Calculated properties

Q: What does DFT-PBEsol give for a substitutional Cd impurity at the In site (site 2 of 5) in Ag4In7Bi (Amm2) (14.3% Cd) (remark: doubtful)?
A: The D(E) averaged from about 0.4 eV below to about 0.4 eV above E_F is 0.358 states/eV per atom.

Task: estimate the DFT-PBEsol result for a neutral Cu vacancy in AlCu (R-3m) (32-atom cell).
Answer: D(E) averaged from about 0.4 eV below to about 0.4 eV above E_F 0.346 states/eV per atom

Task: estimate the AM05 result for a neutral vacant Pt site in PtNiCuAl2 (P3m1) (30-atom cell).
Answer: D(E) averaged from about 0.4 eV below to about 0.4 eV above E_F 0.451 states/eV per atom

Task: estimate the LAK result for Ti2WSi6 (C222).
Answer: D(E) averaged from about 0.4 eV below to about 0.4 eV above E_F 0.270 states/eV per atom

Q: What does vdW-DF-cx give for a substitutional Br impurity at the Se site in ordered MnS0.5Se0.5 (C2/m) (under +3.6% of biaxial strain in the (11-20) plane ({110} on the underlying cubic axes), 1 in 9) (remark: not the ground state)?
A: The D(E) averaged from about 0.4 eV below to about 0.4 eV above E_F is 0.597 states/eV per atom, the near-E_F spin polarization is -19.32 %, the net spin magnetization integrated over the cell is 80.07 μB and the maximum local spin moment is 4.151 μB.

Task: estimate the DFT-PBEsol result for a neutral vacant Ta site (next to 6 Si, 2 Ta and 4 W) in Ta2WTiSi4 (Pmm2) (32-atom cell).
Answer: D(E) averaged from about 0.4 eV below to about 0.4 eV above E_F 0.541 states/eV per atom

Task: estimate the DFT (r2SCAN) result for a substitutional Cd impurity at the Li site in LiFeAs (P4/nmm) (1 in 8) (remark: doubtful: it relaxed to a cell whose proportions differ from the given one's by over 8%).
Answer: D(E) averaged from about 0.4 eV below to about 0.4 eV above E_F 0.420 states/eV per atom, near-E_F spin polarization -13.33 %, net spin magnetization integrated over the cell 21.81 μB and maximum local spin moment 2.840 μB

Task: estimate the rev-vdW-DF2 result for Si6Ge3CSn2 (Cm) (remark: doubtful).
Answer: D(E) averaged from about 0.4 eV below to about 0.4 eV above E_F 0.117 states/eV per atom

Task: estimate the DFT-PBEsol result for ordered W0.5Mo0.5N (Pmc21).
Answer: D(E) averaged from about 0.4 eV below to about 0.4 eV above E_F 0.408 states/eV per atom, polycrystalline shear modulus in the Voigt-Reuss-Hill approximation 233.0 GPa, Hill-averaged Young's modulus 580.5 GPa and Voigt-Reuss-Hill Poisson ratio ν_VRH 0.245

Task: estimate the revPBE result for a substitutional Cs impurity at the Sr site in SrAl4 (I4/mmm) (1 in 5).
Answer: D(E) averaged from about 0.4 eV below to about 0.4 eV above E_F 0.267 states/eV per atom

Q: What does r2SCAN+rVV10 give for a substitutional P impurity at the S site (site 3 of 4) in NbMoS4 (Cm) (1 in 24)?
A: The D(E) averaged from about 0.4 eV below to about 0.4 eV above E_F is 0.491 states/eV per atom.

Q: What does SCAN give for a substitutional Sn impurity at the Hf site in Hf2TaNbN4 (P-6m2) (1 in 8)?
A: The D(E) averaged from about 0.4 eV below to about 0.4 eV above E_F is 0.329 states/eV per atom.

Q: What does PBE+D3(BJ) give for HfSnTe2S2 (P2/m)?
A: The D(E) averaged from about 0.4 eV below to about 0.4 eV above E_F is 0.309 states/eV per atom and the mixing energy relative to HfSnS4 and HfSnTe4 in the P2/m structure is -16.86 meV per atom.

Q: What does DFT-PBEsol give for a neutral vacant Te site in LaSbTe (P4/nmm) (24-atom cell) (remark: doubtful)?
A: The D(E) averaged from about 0.4 eV below to about 0.4 eV above E_F is 0.290 states/eV per atom.

Task: estimate the DFT (LDA) result for GaNb4Se8 (F-43m).
Answer: D(E) averaged from about 0.4 eV below to about 0.4 eV above E_F 0.493 states/eV per atom

Q: What does DFT (r2SCAN) give for a substitutional O impurity at the N site (site 4 of 4) in Ta3W3N4 (P4mm) (12.5% O)?
A: The D(E) averaged from about 0.4 eV below to about 0.4 eV above E_F is 0.286 states/eV per atom.

Task: estimate the DFT-PBE result for CdO (Fm-3m) (remark: doubtful).
Answer: D(E) averaged from about 0.4 eV below to about 0.4 eV above E_F 0.039 states/eV per atom

Q: What does DFT (LDA) give for a neutral vacant O site in a sheet of VOCl (24-atom cell)?
A: The D(E) averaged from about 0.4 eV below to about 0.4 eV above E_F is 0.847 states/eV per atom, the near-E_F spin polarization is 80.15 %, the net spin magnetization integrated over the cell is 15.7 μB and the maximum local spin moment is 1.896 μB.

Q: What does rev-vdW-DF2 give for a substitutional Au impurity at the Li site in LiSb (P4/mmm) (1 in 16) (remark: doubtful)?
A: The D(E) averaged from about 0.4 eV below to about 0.4 eV above E_F is 0.356 states/eV per atom.

Task: estimate the DFT-PBE result for a neutral vacant Ni site in L12 Pt3Ni (32-atom cell).
Answer: D(E) averaged from about 0.4 eV below to about 0.4 eV above E_F 1.412 states/eV per atom, near-E_F spin polarization -1.34 % and maximum local spin moment 0.898 μB

Task: estimate the LAK result for the neutral C interstitial in MoN (P63/mmc) (32-atom cell).
Answer: D(E) averaged from about 0.4 eV below to about 0.4 eV above E_F 0.377 states/eV per atom

Task: estimate the r2SCAN+rVV10 result for As substituting for Se (site 3 of 6) in NbWSSe3 (P3m1) (16.7% As).
Answer: D(E) averaged from about 0.4 eV below to about 0.4 eV above E_F 0.564 states/eV per atom

Task: estimate the DFT (LDA) result for a substitutional Zr impurity at the Ti site in NaTiO2 (R3m) (1 in 7).
Answer: D(E) averaged from about 0.4 eV below to about 0.4 eV above E_F 0.406 states/eV per atom

Q: What does DFT (LDA) give for FeNi3 (Fm-3m)?
A: The D(E) averaged from about 0.4 eV below to about 0.4 eV above E_F is 1.410 states/eV per atom, the near-E_F spin polarization is -44.68 % and the maximum local spin moment is 2.785 μB.
As measured, FeNi3 (phase not stated) has an ordered moment of 2.97 μB (for Fe, ordered alloy, order about 0.9 assumed, neutron diffraction).

Q: What does DFT-PBE give for CaMg2 (P63/mmc)?
A: The D(E) averaged from about 0.4 eV below to about 0.4 eV above E_F is 0.600 states/eV per atom.

Q: What does DFT (r2SCAN) give for Sc2ZrAs2Se2 (Pmmm) (under +4.5% of biaxial strain in the (010) plane ({001} on the underlying tetragonal axes))?
A: The D(E) averaged from about 0.4 eV below to about 0.4 eV above E_F is 0.384 states/eV per atom.

Task: estimate the DFT (r2SCAN) result for a neutral vacant Ru site (next to 4 Al, 3 Nb and 1 Ti) in TiNbRu4Al2 (R-3m) (32-atom cell) (remark: doubtful).
Answer: D(E) averaged from about 0.4 eV below to about 0.4 eV above E_F 0.487 states/eV per atom

Q: What does DFT-PBEsol give for a substitutional Bi impurity at the Si site in La3Si2 (P4/mbm) (1 in 12)?
A: The D(E) averaged from about 0.4 eV below to about 0.4 eV above E_F is 0.977 states/eV per atom.

Task: estimate the DFT (LDA) result for Ge substituting for As in SrAg4AsSb (R3m) (1 in 4).
Answer: D(E) averaged from about 0.4 eV below to about 0.4 eV above E_F 0.188 states/eV per atom

Task: estimate the PBE+D3(BJ) result for Ga substituting for Cd (next to 6 Se) in Cd3SSe2 (P-3m1) (1 in 12).
Answer: D(E) averaged from about 0.4 eV below to about 0.4 eV above E_F 0.095 states/eV per atom

Q: What does PBE+D3(BJ) give for a substitutional Te impurity at the Se site in TaSe2 (P63/mmc) (1 in 16) (remark: doubtful)?
A: The D(E) averaged from about 0.4 eV below to about 0.4 eV above E_F is 0.647 states/eV per atom.

Q: What does DFT-PBEsol give for a neutral vacant N site (site 3 of 4) in TaMoN2 (P3m1) (32-atom cell)?
A: The D(E) averaged from about 0.4 eV below to about 0.4 eV above E_F is 0.338 states/eV per atom.